DFT-r2SCAN run on amorphous InGaZnO4 of low density (5.24 g/cm³), Zn atom (bonded to 4 O; 3.40 Å from the defect) at interstitial H (charge +1; as a hydroxyl; nearest metals Ga at 2.4 Å, In at 2.6 Å, Zn at 2.7 Å, Ga at 2.9 Å and Zn at 3.4 Å) (remark: such values missed their lab check; a learned potential made the glass) finished: quadrupole coupling C_Q of ⁶⁷Zn = 19.3 MHz, field-gradient asymmetry η = 0.44
rev-vdW-DF2//r2SCAN+rVV10 run on bare Co(0001), reaction Pt(MeCp)Me3 → Pt(MeCp)Me2* + Me* (dissociative adsorption), 0.84 nm² cell (remark: not checked against measurements) finished: adsorption energy before reaction (negative if bound) = -0.74 eV, reaction energy (from the separated reactants to the product) = -1.68 eV
DFT-r2SCAN run on F-43m InSb host with cadmium incorporated at 3.12% of the indium lattice positions (4.5×10²⁰ cm⁻³), ordered doping with neutral centers, lattice parameters constrained to undoped r2SCAN+rVV10 values, excluding spin-orbit coupling (remark: the same calculation in HSE06 missed its lab check) finished: rise of the absorption edge = 0.405 eV, optical effective mass of the holes = 0.377 m_e, unscreened plasma energy = 1.28 eV
LAK on r2SCAN geometries run on glassy In2O3, In atom (neighbours O at 2.05, 2.06, 2.19 and 2.45 Å; H at 1.83 Å; nearest metal In at 3.12 Å; 1.83 Å from the defect) at an O vacancy holding one H (charge +1; as H on metal; the missing O was bonded to 4 In; nearest metals In at 2.0 Å, In at 2.3 Å, In at 2.4 Å, In at 2.8 Å and In at 4.0 Å) (remark: such values missed their lab check, which had only other elements; a learned potential made the glass) finished: quadrupole coupling C_Q of ¹¹⁵In = -275 MHz, field-gradient asymmetry η = 0.44
DFT-r2SCAN run on SnO2:Br (P42/mnm, 1.04% of O sites, [Br] = 5.7×10²⁰ cm⁻³), periodic neutral dopants on C2v sites, pristine r2SCAN cell, no SOC (remark: not checked against measurements; another form is close in energy, and other methods may prefer it) finished: Fermi level above the conduction band edge = 0.891 eV
HSE06 on r2SCAN+rVV10 geometries run on wurtzite AlN co-doped with Ca (16.7% of cation sites) and Zr (16.7% of cation sites), (0001)-oriented film at -2% biaxial strain, single Al32Ca8Zr8N48 special quasirandom structure, lowest unconstrained polarization-switching path found for 48 formula units finished: calculated band gap (at the transition state) = 2.7 eV
r2SCAN + Landauer transport run on Σ21 (4-21)[11-2] symmetric tilt grain boundary in rock-salt ZrN (remark: this method missed its lab check on pure metals' clean boundaries; may not be converged) finished: specific resistance = 1.73 fΩ m², mean electron reflection probability = 66.0 %, Landauer conductance per area = 0.3807 ×10¹⁵ S/m²
PBEsol on rescaled r2SCAN geometries run on Al2Pt (No. 225), unsupported (110) film with a thickness of 2.29 nm, made, at 300 K, for charge transport in the [001] direction in a slab of 11 atomic planes (remark: not checked against measurements) finished: ballistic conductance per width = 20.5 G₀/nm, ballistic conductance per cross-sectional area = 0.691 ×10¹⁵ S/m², ratio to the bulk's ballistic conductance per area = 0.749, ratio to the bulk's conductivity (at the same constant relaxation time) = 0.531
RPBE//rev-vdW-DF2 run on RuO(CH2CHCHCH2)* → Ru(CH2CHCHCH2)* + O* on Ru(10-15) precovered with 8.9 O/nm², A = 1.35 nm² (remark: this method puts whole depositions too far uphill; the layer rearranges into a higher form than its reference, and a lower one may exist; the search may have missed a lower arrangement of the layer) finished: reaction energy (each species adsorbed separately) = -0.35 eV
transition-state theory with Eckart tunneling on ωB97M-V//ωB97X-D3(BJ) run on the gas-phase ligand exchange Mo((CH3)3CN)2(N(CH3)2)2 + BH3 → MoH((CH3)3CN)2(N(CH3)2) + BH2N(CH3)2 (remark: not checked against measurements; in ωB97M-V at 300 °C it's limited by collisions, so only an upper bound; overstated, as the saddle lies below the reactants) finished: log10 of the reaction probability per collision (100 °C, high-pressure limit) = 0.0, log10 of the reaction probability per collision (200 °C, high-pressure limit) = 0.0, log10 of the reaction probability per collision (300 °C, high-pressure limit) = 0.0, log10 of the reaction probability per collision (400 °C, high-pressure limit) = 0.0
r2SCAN+rVV10 run on hydroxylated α-Al2O3(0001), with 15.3 bridging OH per nm², band of the rock of CH3 bonded to N (mixed with the bend of OH bonded to two Al; antisymmetric N-C stretch of CH3 bonded to N; the 2nd highest in wavenumber of 3 such; 2 modes per cell) at the reacting site after the step O-H* + SiMe2(NMe2)2 → O-SiMe2(NMe2)* + HNMe2, 1.4 nm² cell (remark: not checked against measurements; the product may have lower forms) finished: infrared intensity (per cell, field normal to the surface) = 2.6 km/mol
DFT-HSE06 run on one Hf atom replacing Mo in the Mo(110)/a-Al2O3/Mo(110) structure with 6.2 added O per nm², outermost electrode layer at interface 1, site coordinated by 6 Mo + 3 O, 8.9×10¹³ cm⁻² (remark: one site in one model; a hybrid's energy for a metal is a doubtful reference; not checked against measurements) finished: formation energy at the electrode's Fermi level (against hcp Hf and bcc Mo) = -2.85 eV
harmonic transition-state theory on r2SCAN+rVV10//rev-vdW-DF2 run on reaction Hf(MeCp)2(NH)* + H* → Hf(MeCp)(NH)* + MeCpH* on Hf/N-terminated HfN(100), MeCpH: 1-methylcyclopentadiene (remark: the same calculation in rev-vdW-DF2 missed its lab check on barriers; an adsorbate's ring lies on the surface, and has nearly left its metal; the barrier may be far too high, as the path may not begin at the reactant's lowest pose; only an estimate, as no saddle converged) finished: log10 of the forward rate constant in s⁻¹ (200 °C, per site at unit coverages) = -5.2, log10 of the forward rate constant in s⁻¹ (300 °C, per site at unit coverages) = -2.0, log10 of the forward rate constant in s⁻¹ (400 °C, per site at unit coverages) = 0.2
TASK run on N on O's site with added H near the interface of amorphous Al2O3 on amorphous In3GaZn2O8, 6.9 Å into the amorphous In3GaZn2O8 from interface 1 (remark: one site in one model; one charge is only metastable; the glass itself may hold the carrier; its depth differs with its charge; the same calculation in HSE06 missed its lab check) finished: transition level above valence band of amorphous In3GaZn2O8 (+2/+1) = -0.07 eV
RPBE//rev-vdW-DF2 run on reaction CoCp(CO)2* → Co(CO)2* + (Cp)* on Si-terminated CoSi2(111) precovered with 5.4 CH3 per nm², A = 1.49 nm² (remark: the surface itself rearranges; DFT didn't follow the whole path; the clean surface's value is doubtful) finished: energy of the transition state less that on the clean surface, both relative to the gas = 0.15 eV
r2SCAN+rVV10//rev-vdW-DF2 run on AlI3(ads) on (Al,Sc)-terminated Al3Sc(111) with N(CH3)2(ads) already present at 4.3 nm⁻², A = 1.16 nm² (remark: the same calculation in rev-vdW-DF2 missed its lab check on clean surfaces; an adsorbed state may be short-lived; it binds differently on the clean surface) finished: change in adsorption energy from the clean surface (positive if weaker) = 1.78 eV